DFT results

Calculations on vacancy-mediated potassium diffusion in TiSi (Pnma, orthorhombic) (on Si's site, paired with a vacancy of Si, axes b < c < a) with optB86b-vdW on r2SCAN geometries (remark: the same calculation in r2SCAN missed its lab check; an upper bound) yield an activation energy for diffusion with a frozen-in vacancy concentration of 0.72 eV.
Calculations on Y migration by the vacancy mechanism in TiN (Fm-3m) (on Ti's site, paired with a vacancy of Ti) with RPBE on r2SCAN geometries (remark: the same calculation in r2SCAN missed its lab check) yield an activation energy for diffusion with a frozen-in vacancy concentration of 3.32 eV.
With RPBE on r2SCAN geometries, we obtain for Mn migration by the vacancy mechanism in Mo2C (Pbcn) (on Mo's site, paired with a vacancy of Mo, axes a < c < b) (remark: the same calculation in r2SCAN missed its lab check; a lower path may be missing) an activation energy for diffusion with a frozen-in vacancy concentration of 2.40 eV.
With RPBE on r2SCAN geometries, we obtain for Sb migration by the vacancy mechanism in RhAl (Pm-3m) (starting from Sb on Rh's site and a vacancy of Rh, whose lowest pair has Sb moved to Al's site) (remark: the same calculation in r2SCAN missed its lab check; may not be converged with the cell's size; an upper bound) an activation energy for diffusion with a frozen-in vacancy concentration of 2.75 eV.
With PBEsol on r2SCAN geometries, we obtain for vacancy-mediated molybdenum diffusion in IrO₂ (P4₂/mnm, tetragonal) (on Ir's site, paired with a vacancy of Ir) (remark: the same calculation in r2SCAN missed its lab check; a lower path may be missing) an activation energy for diffusion with a frozen-in vacancy concentration of 3.80 eV.
Calculations on vacancy-mediated lithium diffusion in ZrB₂ (P6/mmm, hexagonal) (on Zr's site, paired with a vacancy of Zr) with optB86b-vdW on r2SCAN geometries (remark: the same calculation in r2SCAN missed its lab check; may not be converged with the cell's size; a lower, disordered structure isn't counted) yield an activation energy for diffusion with a frozen-in vacancy concentration of 4.90 eV.
Calculations on vacancy-mediated potassium diffusion in RhSi (Pnma, orthorhombic) (on Si's site, paired with a vacancy of Si, axes b < a < c) with PBEsol on r2SCAN geometries (remark: the same calculation in r2SCAN missed its lab check) yield an activation energy for diffusion with a frozen-in vacancy concentration of 0.73 eV.
Calculations on vacancy-mediated yttrium diffusion in NbAl₃ (I4/mmm, tetragonal) (on Al's site, paired with a vacancy of Al) with RPBE on r2SCAN geometries (remark: the same calculation in r2SCAN missed its lab check) yield an activation energy for diffusion with a frozen-in vacancy concentration of 1.30 eV.
With RPBE on r2SCAN geometries, we obtain for Fe migration by the vacancy mechanism in OsAl (Pm-3m) (on Os's site, paired with a vacancy of Os) (remark: the same calculation in r2SCAN missed its lab check; an upper bound) an activation energy for diffusion with a frozen-in vacancy concentration of 2.58 eV.
Calculations on Pd migration by the vacancy mechanism in NbC (Fm-3m) (on C's site, paired with a vacancy of C) with RPBE on r2SCAN geometries (remark: the same calculation in r2SCAN missed its lab check; the ideal crystal is unstable in this method) yield an activation energy for diffusion with a frozen-in vacancy concentration of 2.80 eV.
With RPBE on r2SCAN geometries, we obtain for Ge migration by the vacancy mechanism in AuAl2 (Fm-3m) (on Al's site, paired with a vacancy of Al) (remark: the same calculation in r2SCAN missed its lab check) an activation energy for diffusion with a frozen-in vacancy concentration of 0.61 eV.
Calculations on vacancy-mediated germanium diffusion in Ru₂Al₃ (I4/mmm, tetragonal) (starting from Ge on Ru's site and a vacancy of Ru, whose lowest pair has Ge moved to Al's site) with r²SCAN (remark: this method missed its lab check; an upper bound) yield an activation energy for diffusion with a frozen-in vacancy concentration of 2.67 eV.